Computed values

rearranged configuration of F-bearing a-HfO2 after HF adsorption at 5.0 molecules/nm², simulation cell with a 1.20 nm² cross-section parallel to the surface by r²SCAN+rVV10 (remark: a rebuilt layer, which a real surface needn't reach; from a provisional projection; one patch of a glass that a learned potential made) → pre-modification mean ICOHP of the back bonds to Hf that survive, at surface F that becomes bonded to 1 added H -4.32 eV, ⟨ICOHP⟩ of intact F–Hf backbonds, after modification, surface F with 1 added H -3.68 eV